We ran DD-RSH-CAM on the point defect Cl(O) in ZrO2 (P42/nmc) (remark: this method missed its lab check) and found that its upper limit of the stable charge-state range is 1 e and its lowest stable charge state is -1 e.
We ran r2SCAN+rVV10 with HSE06 band edges on interstitial Ru in 2H-MoS2 (P63/mmc) (remark: a lower state may be missing; a further charge may be stable) and found that its upper limit of the stable charge-state range is 2 e.
We ran HSE06 on the point defect Sn(Mo) in 2H-MoSe2 (remark: a charge may not be stable) and found that its upper limit of the stable charge-state range is 1 e.
When the point defect P(Te) in α-As2Te3 (4i lattice site, nearest-neighbour shell of 3 As atoms, mean separation 2.80 Å) is calculated with DD-RSH-CAM (remark: this method missed its lab check), the upper limit of the stable charge-state range is 0.00 e and the lowest stable charge state is -1 e.